Computed values

| formula | symmetry | case | functional | remark | result | experiment |
|---|---|---|---|---|---|---|
| Cs2 Sb2 Si1 (010) | Ibam | - | r2SCAN | - | ionisation energy 2.46 eV | - |
| Al3 K4 O12 Si3 | P-43n | - | r2SCAN | the magnetic order is undecided | maximum local moment m_max 0.01 μB; saturation magnetization 0.03 T; absolute value of the spin polarization at EF 21 % | - |
| Al1 Ba1 O4 | P1 | - | r2SCAN | the magnetic order is undecided | magnetic moment 0.08 μB/atom | - |
| K2 Te8 Ti5 | P2/m | - | r2SCAN | - | ΔEf -0.95 eV/atom | - |
| Al1 As2 Cu3 | Pmm2 | - | r2SCAN+rVV10 | - | magnetic moment 0.00 μB/atom | - |
| Cd1 K4 P1 Sb1 | R3m | - | r2SCAN | - | volume 40.5 Å³ per atom | - |
| Ga2 Ge3 N4 | P1 | - | r2SCAN | - | theoretical Eg 0.71 eV | - |
| Cs1 Rb5 Te3 | Pnma | - | PBEsol | - | volume 48.3 Å³ per atom | - |
| gamma-Ge3N4 | - | - | r2SCAN | - | modulus of rigidity 182 GPa; modulus of elasticity 438 GPa | shear modulus 141 GPa (γ, spinel, nanoindentation) |
| Fe1 P1 Pd1 | Pnma | double counting: fixed, bands: r2scan, kelvin: 600 | r2SCAN+DMFT at 600 K with a fixed double counting | - | relative DMFT spectral weight of the magnetic ions at the poorer gap edge (taken as 0 for no gap or a gap set by a wide band) 0.00 % | - |
| Au1 In1 Mg1 S2 | P3m1 | - | r2SCAN+rVV10 | - | volume 23.4 Å³ per atom | - |
| Al2 Ge1 | Immm | - | r2SCAN | - | ΔEf 0.21 eV/atom | - |